Mg₃Zn₂Ga₄ (space group C2/m); r2SCAN meta-GGA; Zn 3d partial density of states at the Fermi level per eV per Zn atom 0.009; Ga 4s partial density of states at the Fermi level per eV per Ga atom 0.074; Ga 4p partial density of states at the Fermi level per eV per Ga atom 0.28
ZnIrTeO₆ (space group P3̄1c); r2SCAN meta-GGA; rate of change of the band gap with pressure -9.4 meV/GPa; calculated dE_g/d ln V 1.26 eV; calculated direct band gap deformation potential ∂E_g,dir/∂ln V 1.18 eV; volume dependence of the magnetic moment, ∂ln m/∂ln V 0.33; bulk modulus under hydrostatic loading 135 GPa
ScSi₂ (scandium disilicide) (space group C2/m); r2SCAN meta-GGA; enthalpy of formation -0.48 eV atom⁻¹
PtGeSe (space group Pca2₁); r2SCAN meta-GGA; second-order elastic constant C11 271 GPa; second-order elastic constant C12 69.1 GPa; second-order elastic constant C13 66.9 GPa; second-order elastic constant C22 258 GPa; second-order elastic constant C23 61.8 GPa; second-order elastic constant C33 279 GPa
ScAuGe (space group Pnma); r2SCAN meta-GGA; average atomic basin volume of scandium from Bader analysis 11.5 Å^3; average atomic basin volume of gold from Bader analysis 23.0 Å^3; average atomic basin volume of germanium from Bader analysis 20.1 Å^3
Ti₄InGeC₂ (space group P6̄m2); r2SCAN meta-GGA (remark: metallic, and in good metals electrons carry most of the heat); electronic part of the thermal conductivity at 300 K derived from the electrical resistivity via the W–F law 36 W/m-K; K/G 1.36; longitudinal sound velocity v_L 7.11 km/s; transverse speed of sound 4.33 km/s; Debye velocity 4.79 km/s; Debye temperature T_D 589 K; κ_min 1.5 W/m-K
La₄RuIn₂ (space group P2₁/m); r2SCAN meta-GGA; mean atomic volume 30.9 Å³ per atom
Fe5Al4 (space group I4/mmm); r2SCAN meta-GGA; second-order elastic constant C11 196 GPa; second-order elastic constant C12 92.9 GPa; second-order elastic constant C13 128 GPa; second-order elastic constant C33 145 GPa; second-order elastic constant C44 133 GPa; second-order elastic constant C66 97.3 GPa
La₂YAs₃ (space group P3̄m1); r²SCAN+rVV10; mean atomic volume 27.7 Å³ per atom
Pa₂PoO₇ (space group R3̄m); r2SCAN meta-GGA; density of states effective mass for electrons 24 m_e; effective density of states in the conduction band at 300 K 3e+21 cm^-3; energy offset of the second conduction band from the first 0.00 eV; m_h 2.0 m_e; m_h* (DOS) 9.1 m_e; effective DOS N_v (T = 300 K) 6.9e+20 cm^-3
Ca₃NiCu₃ (space group C2/m); r2SCAN meta-GGA; enthalpy of formation -0.08 eV atom⁻¹
ordered ScHf₀.₅Zr₁.₅N₃ (space group C2/m); r2SCAN meta-GGA; ε_2^inter(0.5 eV) 25; ε_2^inter(0.75 eV) 29; ε_2^inter(1 eV) 12; ε_2^inter(1.25 eV) 4.9; ε_2^inter(1.5 eV) 2.5; ε_2^inter(2 eV) 0.96